Simulation summary

1. BaMg2AuSi (Fmm2): LDA average DOS within approximately ±0.4 eV of the Fermi level 0.418 states/eV per atom
2. BaCaGa (P4/nmm, no. 129), neutral O interstitial, simulation box of 24 atoms: r²SCAN average DOS within approximately ±0.4 eV of the Fermi level 1.145 states/eV per atom